First-principles data

## TbAl4 in Imma
r2SCAN results
average formation energy E_f for a vacancy set: 1.06 eV

## MgPd6In in I4mm
r2SCAN results
average formation energy E_f for a vacancy set: 1.11 eV

## Mg4NiCu in P6222
r2SCAN results
average formation energy E_f for a vacancy set: 1.30 eV

## LaNiZn in Pnma
r2SCAN results
average formation energy E_f for a vacancy set: 1.14 eV

## Pd2AuBi in Fm-3m
r2SCAN+rVV10 results
average formation energy E_f for a vacancy set: 0.44 eV

## MnNi2 in I41/amd
r2SCAN results
average formation energy E_f for a vacancy set: 1.93 eV

## α-scandium
r2SCAN results
average formation energy E_f for a vacancy set: 2.24 eV

## Rh2GaGe2 in P-3m1
r2SCAN results
average formation energy E_f for a vacancy set: 0.92 eV

## hexagonal PtSn
PBEsol results
average formation energy E_f for a vacancy set: 1.47 eV

## Y2ZnGe3 in Pnma
r2SCAN results
average formation energy E_f for a vacancy set: 0.99 eV

## Pd3Au2 in C2/m
r2SCAN results
average formation energy E_f for a vacancy set: 1.13 eV

## Ti4MoCo in Cmmm
r2SCAN results
average formation energy E_f for a vacancy set: 1.56 eV

## FeGaAl in P4/nmm
r2SCAN results
average formation energy E_f for a vacancy set: 1.58 eV

## Sc3Ga in P63/mmc
PBEsol results
average formation energy E_f for a vacancy set: 1.26 eV

## LaIr2In7 in I4/mmm
r2SCAN results
average formation energy E_f for a vacancy set: 1.20 eV

## LaFeSi in P4/nmm
r2SCAN results
average formation energy E_f for a vacancy set: 1.75 eV